Calculations on the CH₃CH* fragmentation step giving CH₃* + CH* on a CoAl(110) slab with an Al/Co mixed termination with rev-vdW-DF2 yield a carbon–carbon distance in the transition structure (bond being broken) of 1.94 angstrom, a magnitude of the imaginary frequency at the transition state in the rigid-slab approximation of 452 cm⁻¹, a total net Bader charge of the adsorbed species in the TS geometry of -0.82 e and a zero-point vibrational energy correction to the forward reaction barrier of 0.00 eV. With RPBE, we obtain for Ni on Mo's site in alpha-MoSi2 (I4/mmm) (remark: not checked against measurements) a P_min, lowest principal value of the elastic dipole tensor Pij (P > 0 for expansion) of -3.6 eV, an intermediate eigenvalue of the elastic dipole tensor (positive for lattice expansion) of -1.7 eV and a largest principal value of the elastic dipole tensor (positive for lattice expansion) of -1.7 eV. Calculations on isolated platinum adatom on an unsupported 2H-MoS₂ monolayer with HSE06 (remark: not checked against measurements) yield a binding energy of the free neutral atom to the sheet (positive if bound) of 2.24 eV. Calculations on a free-standing (110) slab of tetragonal (P42/nmc) Hf₀.₅Zr₀.₅O₂ with 6 cation layers (planes indexed in a 3.6 × 3.6 × 5.2 Å lattice, alternating hafnium and zirconium planes, NH replacing oxygen at 1 site(s) per 26 Å² on each face) with r2SCAN+rVV10 (remark: not checked against measurements; it may have no barrier to the lower form; only metastable) yield a mean interplanar spacing of cation planes 1 and 2 over both film surfaces, indexed from each surface inwards of 2.550 angstrom, a mean interplanar spacing of cation planes 2 and 3 over both film surfaces, indexed from each surface inwards of 2.577 angstrom and a mean interplanar spacing of cation planes 3 and 4 over both film surfaces, indexed from each surface inwards of 2.563 angstrom. With r2SCAN ΔSCF on r2SCAN+rVV10 geometries, we obtain for a Si atom (bonded to N and 3 C) of intact adsorbed SiMe3(NMe2) on clean (0001) surface of cobalt (coverage = 1.19/nm2) (remark: not checked against measurements) an initial-state part of the Si 2p3/2 shift (relative to Si bonded to N and 3 C in gaseous SiMe3(NMe2), after adding the adsorbate-free surface's work function) of 1.88 eV. Calculations on the reaction HfCl4 → HfCl3* + Cl* at a full inhibitor layer of 1,3-dimethylimidazol-2-ylidene (bound by IMe → C5H7N2* + ½ H2; 3.4 per nm²) on bare W(110) (1.48 nm² cell, gas at 10 Pa) with transition-state theory on r2SCAN+rVV10 (remark: not checked against measurements; from a constrained structure, not a true saddle; the inhibitors move aside, over an unknown barrier; the top may be a constrained point on the way into the layer; with estimated vibrations) yield an Ea(from adsorbed state, 250 °C) in the Arrhenius rate law of 0.65 eV, a log10(A / s⁻¹) for the reaction from the adsorbed state at 250 °C of 13.5, a decadic logarithm of the rate coefficient in s⁻¹ for reaction out of the adsorbed state at 250 °C of 7.2, a log10 of the back-reaction rate constant in s⁻¹ at 250 °C of 9.5 and a log10 of the gross forward rate per site in s⁻¹ at 250 °C, not corrected for the reverse reaction of 0.5. With rev-vdW-DF2, we obtain for adsorbed F atom on F-precovered Mo(321), precoverage 7.2 × 10¹⁴ cm⁻² (1.11 nm² of surface per periodic cell) (remark: this method missed its lab check on clean surfaces) an adsorption energy E_ads (negative = bound) of -5.20 eV and a ΔE_ads relative to the clean surface (positive = weaker adsorption) of 0.61 eV. Calculations on arsenic-doped 3C-SiC (F-43m) with [As_Si] = 7.6×10²⁰ cm⁻³ (1.56% of that sublattice) (periodic neutral impurities, r2SCAN lattice of the undoped host, spin-orbit coupling neglected) with LAK on r2SCAN geometries (remark: the same calculation in HSE06 missed its lab check) yield a Drude effective mass of the dopant-free host with as many conduction electrons, modelled with rigid bands of 0.352 m_e and an unscreened intraband plasma energy ħω_p of the dopant-free host with the Fermi level rigidly shifted to the same electron density of 1.72 eV. With RPBE + transition-state theory with a kT/h prefactor, we obtain for a regular Si-N bond near the interface of nitrided SiO2 on Si(001) (1.5 Å into the amorphous SiO2 from interface 1, total charge 0, reaction: Si-N + H2 → Si-H + H-N) (remark: one path at one site in one model; may include a change elsewhere in the stack; not checked against measurements) a base-10 logarithm of the reverse rate constant (s⁻¹) including zero-point energy at 125 °C of -7.0 and a base-10 logarithm of the reverse rate constant (s⁻¹) including zero-point energy at 400 °C of 1.4. With r2SCAN+rVV10, we obtain for the reaction Si-OH + HF → Si-F + H2O of one molecule with one Si-OH bond in amorphous SiO₂ with one OH group per six Si atoms (Si₃₆O₇₅H₆ model) (at one 1.61 Å bond picked as typical, with the attacked Si bonded to 4 O, and the leaving O to 1 H and 1 Si at an angle of 127° to the bond, before the molecule comes) (remark: the glass is a bond-switching model) a Bader charge on the attacked Si atom of 3.26 e and a QTAIM charge of the leaving O atom of -1.48 e. With LAK on r2SCAN geometries, we obtain for an O atom (bonded to 2 In, 1 Ga and 1 Zn; 2.85 Å from the defect) at an O vacancy holding one H (charge +1; as H on metal; the missing O was bonded to 1 In, 1 Ga and 2 Zn; nearest metals Ga at 1.7 Å, Zn at 2.1 Å, In at 2.5 Å, Zn at 2.8 Å and Zn at 3.5 Å) in amorphous In-Ga-Zn-O (In:Ga:Zn = 4:2:3) (remark: such values missed their lab check; a learned potential made the glass; the sign means little, as η is near 1) a C_Q(¹⁷O) of 2.80 MHz. Calculations on gaseous Ru(MeCp) (name: (methylcyclopentadienyl)ruthenium) with ωB97M-V//ωB97X-D3(BJ) yield a ΔE for cation relaxation from the neutral equilibrium structure of -0.11 eV.